RbMgBiBr6 (P312)
functional: HLE17
average electron effective mass: 1.76 m_0

Ti3AlC (Pm-3m), -1.2% biaxial strain in the (001) plane
functional: r2SCAN
lowest q = 0 optical phonon frequency ν_opt (minus sign if imaginary): 221.6 cm-1